hexagonal GaTe [P6₃/mmc, hexagonal]
functional: r2SCAN+rVV10
mean Bader charge (Ga): 0.49 e
mean Bader charge (Te): -0.49 e

Cl₆PuV [C2/m, monoclinic]
functional: r2SCAN+U+rVV10
sizes of spin moments (with spin-orbit coupling, Pu): 4.19 μB
sizes of spin moments (with spin-orbit coupling, V): 2.09 μB
net spin moment (with spin-orbit coupling): 6.85 μB per formula unit